Computed values

According to rev-vdW-DF2, Al/Rh-terminated RhAl(110) with one Rh atom 2.3 Å below the surface replaced by Sc (remark: this method missed its lab check on pure metals) has an E_sub (Sc replacing Rh, solid Sc and Rh as references) of 1.24 eV and a solute segregation energy (zero at the corresponding site 4.3 Å deep, negative where this site is more stable) of -1.03 eV.
According to PBEsol, ruthenium atoms randomly occupying copper lattice sites in Al2Cu in I4/mcm, #140 (c = 2.9/100 per lattice site, or 9% relative to Cu sites only) has a typical d_NN(Ru–Ru) of 4.72 angstrom, a typical separation of Ru from its nearest Cu neighbour of 2.51 angstrom, a typical separation of Ru from its nearest Al neighbour of 2.52 angstrom, a typical d_NN(Cu–Cu) of 2.40 angstrom, a typical separation of Cu from its nearest Al neighbour of 2.54 angstrom and a typical d_NN(Al–Al) of 2.71 angstrom.
At the r2SCAN+rVV10 + spin-orbit coupling level, substitutional defect Os_Pt in an unsupported 1T-PtS2 sheet one monolayer thick (remark: such values missed their lab check) shows a donor level (+1/0) above E_v of 0.15 eV, a donor level (+1/0) below E_c of 1.86 eV, a vacuum-aligned ε(+1/0) of -6.45 eV, an acceptor level (0/-1) above E_v of 1.41 eV, an acceptor level (0/-1) below E_c of 0.60 eV and a vacuum-aligned ε(0/-1) of -5.19 eV.
At the DD-PBE0 on HSE06 geometries level, the C-vacancy pair (C_B–V_B) in c-BN (charge -1, spin 1/2, about Cs symmetry, nucleus: B with 4 N at 1.51 to 1.59 Å, 1.51 Å from the atom with the most spin) shows an a_iso(¹¹B) of -18.8 MHz, a ¹¹B anisotropic hyperfine constant b (A∥ = a + 2b) of 2.73 MHz, a boron-11 quadrupole coupling constant (QCC) of 0.49 MHz and a net spin within the atom's Voronoi cell of -0.007 electrons.
At the r2SCAN+rVV10 level, the band of the O-H stretch of hydrogen-bonded OH bonded to two Al (the higher in wavenumber of 2 such; one mode per cell) at the reacting site after the step O-SiMe3* + ZnEt2 → O-ZnEt* + SiMe3Et (earlier: SiMe3(NMe2) binds at O-H and loses NMe2 as HNMe2) on hydroxylated α-Al2O3(0001) slab bearing 15.3 bridging OH per square nanometer of surface (supercell cross-section 1.4 nm²) (remark: not checked against measurements; the product may have lower forms) shows an infrared band strength per cell for out-of-plane polarisation of 1.1 km/mol.
At the RPBE//rev-vdW-DF2 level, HCOOH* → COOH* + H* on Mo(321) precovered with 9.0 CO/nm² (cell cross-section 1.11 nm^2) (remark: the layer rearranges into a higher form than its reference, and a lower one may exist; the layer has a lower arrangement that the search missed; the search may have missed a lower arrangement of the layer) shows a reverse E_a relative to isolated adsorbed products of 0.70 eV.
At the optB88-vdW//rev-vdW-DF2 level, N2H4* → 2 NH2* on Rh(111) with 1.9 EtCp/nm² preadsorbed (cell cross-section 1.57 nm^2) (remark: the same calculation in rev-vdW-DF2 missed its lab check on clean surfaces' barriers; the clean surface's cell may differ in width) shows a ΔE_TS relative to the clean surface (gas-phase reference for both) of 0.46 eV.
At the harmonic transition-state theory on optB88-vdW//rev-vdW-DF2 level, the surface reaction SiH3Cl* → SiH2Cl* + H* over IrSi(011), Si-terminated, axes b < a < c, with a preadsorbed F density of 5.1 per nm² (cell cross-section 1.57 nm^2) (remark: the same calculation in rev-vdW-DF2 missed its lab check on clean surfaces' barriers) shows a log₁₀(k_−1/s⁻¹), reverse step, per site with θ = 1 for each reacting adsorbate, T = 300 °C of 2.7.
At the LDA level, (Li, Ti) co-doped layered hexagonal AlN with 2.08% Li and 4.17% Ti on the cation sites, layers held flat (zero external stress, random alloy modelled by one Al45Ti2LiN48 SQS) (remark: not checked against measurements) shows a lattice parameter a of 3.285 angstrom and a c-axis lattice constant of 4.110 angstrom.
According to harmonic transition-state theory on r2SCAN+rVV10//rev-vdW-DF2, Co(CO)3(NO)* → Co(CO)2(NO)* + CO* on CH3CH(CH2)CH3-precovered (2.2 nm⁻²) Al/Co-terminated CoAl(110) (cell cross-section 0.91 nm^2) (remark: the same calculation in rev-vdW-DF2 missed its lab check on clean surfaces' barriers; any barrier to entering the layer is left out; the saddle is mainly another motion than the bond's breaking; the slab's lower magnetic state isn't used; may be too fast, as any rise to the separated fragments isn't counted) has a log10 of the reactive sticking probability at 300 °C, assuming no blocking by the layer of 0.0.
At the r2SCAN on r2SCAN+rVV10 geometries level, a C atom (bonded to N and 3 C; C-N 1.48 Å, C-C 1.54 to 1.57 Å) of intact adsorbed W(NtBu)2(NMe2)2 on beta-Si3N4 (0001) (clean surface) (θ = 0.67 nm⁻²) (remark: the surface is metastable, as it has a lower form; partly dissociated, with a bond stretched by over 18%) shows a ground-state partial charge on C from Bader analysis of 0.38 e, a q_Bader(C) with the core hole (hole charge included) of -0.63 e and an extra electrons in the adsorbate's Bader volumes with the core hole relative to the ground state (overestimate of charge transfer) of 0.29.
At the RPBE ΔSCF on r2SCAN+rVV10 geometries level, an F atom (in C4F5; bonded to C; F-C 1.40 Å) of reacted hexafluorobutadiene (split into C4F5 (on Ni and Si) and F (on Si)) on pristine NiSi(010) in the Pnma setting with b as the smallest lattice parameter (θ = 0.89 nm⁻²) (remark: not checked against measurements; the thin slab distorts; the surface is metastable, as it has a lower form; other products may be lower) shows an E_B(F 1s) plus adsorbate-free surface work function, minus E_B of F bonded to C in gaseous C4F6 (F–C 1.35 Å) of -3.99 eV.
According to G0W0@ωB97X-D3(BJ)//ωB97X-D3(BJ), gaseous WCl5(thf) (name: pentachloro(tetrahydrofuran)tungsten) (remark: not checked against measurements) has an ionisation energy of occupied level 13, counted from the highest, degenerate levels grouped of 13.5 eV, an ionisation energy of occupied level 14, counted from the highest, degenerate levels grouped of 13.6 eV, an ionisation energy of occupied level 15, counted from the highest, degenerate levels grouped of 13.7 eV, an ionisation energy of occupied level 16, counted from the highest, degenerate levels grouped of 13.9 eV, an ionisation energy of occupied level 17, counted from the highest, degenerate levels grouped of 14.4 eV and an ionisation energy of occupied level 18, counted from the highest, degenerate levels grouped of 14.8 eV.
According to PBEsol ΔSCF on r2SCAN+rVV10 geometries, a C atom (in C2H5; bonded to 2 H and C, and to Pd of the surface; one of 2 alike) of reacted GaEt3 (split into C2H5Ga (on Pd) and 2 × C2H5 (on Pd)) on pristine palladium (111) substrate (θ = 0.95 nm⁻²) (remark: its lab check passed, but had no case like this; other products may be lower) has an E_B(C 1s) (E_F = 0, calibrated to one experimental line) of 283.27 eV.
At the r2SCAN level, Mg at the coincidence-site interface joining W(001) to TiN(001) (areal solute density 1/0.80 nm⁻², commensurate 8:9 surface cells, θ = 45°, ε(TiN) = -0.2%, -0.2%) (remark: not checked against measurements; an idealized interface, with no sites tried inside the TiN) shows a free-surface segregation energy of a solute from a substitutional site in bulk W to the W fracture surface (negative if bound) of -3.24 eV.
According to LAK on r2SCAN geometries, an O atom (bonded to 1 In and 2 Zn; 3.46 Å from the defect) at an O vacancy with one H 2.8 Å away (charge -1; as H on metal; the missing O was bonded to 3 In; the metals nearest to the vacant site are In at 1.4 Å, Zn at 2.0 Å, Zn at 2.4 Å, In at 2.5 Å and Zn at 3.2 Å) in amorphous ternary oxide containing indium and zinc in a mole ratio of 2 to 1 (remark: such values missed their lab check; a learned potential made the glass; the structure isn't a minimum in HSE06; it may ionize in a larger cell; metals trap two of the electrons, and in HSE06 such forms are almost never as stable as charge +1) has a ¹⁷O quadrupole coupling C_Q (eQV_zz/h) of 4.50 MHz.
At the PBEsol level, the Bi impurity on the (111) surface of Cu in Fm-3m, #225 ((557) vicinal, no reconstruction, ⟨110⟩/{100} steps, terrace width 12.4 Å, Bi terrace adatom (fcc hollow), Bi–Bi separation 7.6 Å along the step direction) (remark: converged only to about 0.04 eV) shows a work function change relative to the clean surface of -0.26 eV.
According to HSE06, Si on Y's site next to interstitial H in cubic Y2O3 in Ia-3 (charge +1, spin 1/2, on the Y site with 6 O at a mean 2.28 Å, about C1 symmetry, nucleus: Y with 6 O at 2.22 to 2.34 Å, 3.57 Å from the atom with the most spin) (remark: this charge is never the stable one; the isotropic part lacks core polarization) has a smallest-magnitude principal value of the ⁸⁹Y hyperfine tensor of -7.24 MHz, an intermediate-magnitude principal component of A(⁸⁹Y) of -7.27 MHz and a largest-magnitude principal value of the ⁸⁹Y hyperfine tensor of -9.14 MHz.
According to r2SCAN, an In atom (with a share of the trapped electrons; neighbours O at 2.12, 2.15 and 2.20 Å; nearest metal Zn at 2.73 Å; 4.56 Å from the defect) at interstitial H (charge -1; as a hydroxyl; nearest metals Zn at 2.4 Å, Zn at 2.6 Å, Zn at 2.7 Å, Zn at 2.9 Å and Zn at 3.0 Å) in amorphous ternary oxide containing indium and zinc in a mole ratio of 1 to 5 (remark: not checked against measurements; a learned potential made the glass; it may ionize in a larger cell; metals trap two of the electrons, and in HSE06 such forms are almost never as stable as charge +1; without the cell's charged background, about 0.2 eV higher per unit of positive charge; with the core hole its sign may differ) has an initial-state indium 1s core-electron binding energy minus its mean value in the film without defects of -0.17 eV and a defect-induced initial-state shift in the In 1s binding energy of the same atom of -0.03 eV.
At the r2SCAN+rVV10 on r2SCAN geometries level, decohesion at a (001) layer of boron atoms substituting for silicon in MoSi2 in I4/mmm, #139 (C11b structure, B sheet of 2.44 nm⁻² or 1 per 4 primitive surface cells, uncharged cell, fracture plane between atomic layers spaced 1.33 Å, Si outermost on each face) (remark: not checked against measurements) shows an E_seg per B atom (bulk → relaxed cleavage surface, negative values weaken cohesion) of -1.17 eV, a change in relaxed work of separation ΔW_sep/W_sep,0 relative to the pure crystal of -8.4 % and a Griffith work of fracture after relaxation (both fracture surfaces together) of 5.02 J m-2.
According to DD-PBE0 on HSE06 geometries, the Ca-Zr pair (Ca_Al–Zr_Al) in AlN (charge +1, spin 1/2, about C1 symmetry, nucleus: Ca with 5 N at 2.16 to 2.76 Å, part of the defect, 2.19 Å from the atom with the most spin) (remark: the isotropic part lacks core polarization) has an A_iso(⁴³Ca) of -17.8 MHz and an anisotropic ⁴³Ca hyperfine constant b (A∥ = a + 2b) of -8.93 MHz.
At the r2SCAN + defect scattering theory level, the rearranged defect originating from C_Pt in Pt2Si in I4/mmm, #139 (remark: not checked against measurements; a host atom left its site as it relaxed) shows a direction-averaged residual resistivity per atomic percent in the dilute limit of 20.5 μΩ cm per at.%, a dilute-limit defect resistivity per at.% for current along a of 25.8 μΩ cm per at.% and a specific residual resistivity along the c axis (dilute limit) of 9.83 μΩ cm per at.%.
According to r2SCAN+rVV10//rev-vdW-DF2, the reaction Ru(acac)2(CO)2* → Ru(acac)(CO)2* + acac* on Al-terminated RuAl(100) precovered with 1.9 CH3CH(CH2)CH3 per nm² (1.61 nm² cell, acac: acetylacetonate) (remark: the same calculation in rev-vdW-DF2 missed its lab check on clean surfaces' barriers) has an activation energy from the adsorbed reactant of 0.28 eV.
At the transition-state theory on PBEsol with r2SCAN+rVV10's prefactor level, a single Pd adatom on Pt(100) (remark: the same calculation in r2SCAN+rVV10 missed its lab check on barriers) shows a hopping rate per path in the easiest direction at 25 °C of 0.00068 s⁻¹, a hopping rate per path in the easiest direction at 100 °C of 0.93 s⁻¹, a hopping rate per path in the easiest direction at 250 °C of 3400 s⁻¹ and a hopping rate per path in the easiest direction at 400 °C of 330000 s⁻¹.